First-principles data

| Crystal | Symmetry | System | Theory | Remark | Result |
|---|---|---|---|---|---|
| sapphire (Al$_{2}$O$_{3}$) | - | Hg$_{\mathrm{Al}}$, M$_{tot}$ = 2 μ_B at q = +1, M$_{tot}$ = 1 μ_B at q = 0 | HISS | such values missed their lab check | vertical luminescence energy for conduction-band electron capture, initial defect charge +1 6.29 eV; vertical photoionisation energy for electron release from charge state 0 8.52 eV; vertical emission energy for radiative hole capture at charge state 0 0.92 eV; vertical photoionization energy for hole emission from charge state +1 3.16 eV |
| pre-reactive complex for gas-phase ligand exchange between Ta(CH$_{3}$)$_{2}$Br$_{3}$ and Al(CH$_{3}$)$_{3}$ to form Ta(CH$_{3}$)$_{3}$Br$_{2}$ and Al(CH$_{3}$)$_{2}$Br | - | singlet state | r2SCAN-D4//ωB97X-D3(BJ) | not checked against measurements | relative enthalpy at 298 K (vs. separated reactants) -28.5 kJ mol⁻¹ |
| Ru(cymene)(chd) adsorbed on Ru(0001) precovered with 7.5 O per nm² | - | 1.59 nm² cell, chd: 1,3-cyclohexadiene, cymene: p-cymene | optB88-vdW//rev-vdW-DF2 | the same calculation in rev-vdW-DF2 missed its lab check on clean surfaces; includes a transfer of charge that depends on the cell, and is probably overstated; it binds differently on the clean surface | adsorption energy relative to that on the clean surface (positive = destabilized) 0.20 eV |
| rutile GeO2 | P42/mnm | Os on Ge's site, charge 0, spin 1, about D2h symmetry, nucleus: O with 2 Ge at 1.88 Å and 1 Os at 1.95 Å, 1.95 Å from the atom with the most spin, mean of 2 alike | hybrid DFT (HSE06) | - | ¹⁷O isotropic hyperfine coupling constant 1.15 MHz; ¹⁷O anisotropic hfi parameter (A∥ − a)/2 -4.89 MHz; ¹⁷O NQCC 7.28 MHz; asymmetry parameter η 0.02; atomic spin population (Voronoi partitioning) 0.094 electrons; p-projected spin magnetization within the atom's PAW sphere 0.047 electrons |